Simulation summary

clean Si(001)-2×1 at an in-plane strain of +3.0%, reaction SiH4(g) → SiH3* + H* (dissociative adsorption) at the two atoms of one dimer (bare Si and bare Si), 2.51 nm² cell by HSE06-D3(BJ)//r2SCAN+rVV10 (remark: not checked against measurements) -> adsorption energy of the reactant before it reacts (negative values mean binding) -0.47 eV, reaction energy relative to the separated reactants -2.38 eV
AlN(10-10) passivated with OH on Al and H on N, one on each top-layer atom, reaction O-H* + SiMe3(NMe2) → O-SiMe3* + HNMe2 (first ligand exchange), 0.93 nm² cell by rev-vdW-DF2//r2SCAN+rVV10 (remark: not checked against measurements) -> adsorption energy of the reactant before it reacts (negative values mean binding) -0.66 eV, reaction energy from separated reactants to separated products -0.83 eV, energy of reaction from isolated reactants to adsorbed products, before any product desorbs -1.06 eV, product desorption energy 0.23 eV
α-cristobalite SiO2(101) with 4.9 single silanols per nm², reaction O-MoCl2(OH)2* + H2O → O-MoCl(OH)3* + HCl (co-reactant's ligand exchange; following O-H* + MoCl5 → O-MoCl4* + HCl and then O-MoCl4* + H2O → O-MoCl3(OH)* + HCl and then O-MoCl3(OH)* + H2O → O-MoCl2(OH)2* + HCl; the grafted Mo is bonded to one O of the surface), 1.63 nm² cell by RPBE//r2SCAN+rVV10 (remark: not checked against measurements) -> adsorption energy of the reactant before it reacts (negative values mean binding) -0.23 eV, E(separated products, best site found) − E(separated reactants) 0.26 eV
NH2/NH-terminated β-Si3N4(0001) (6.0 NH2/nm², 6.0 NH/nm²), etch step (*N)2(*NH)SiF + HF(g) → (*N)2SiF2···*NH2 (HF adding across the Si-N back bond (to *NH); biaxially strained by -4%), 1.38 nm² cell by rev-vdW-DF2//r2SCAN+rVV10 (remark: not checked against measurements) -> ΔE_ads prior to reaction (< 0 when bound) -0.47 eV, reaction energy from separated reactants to product 0.30 eV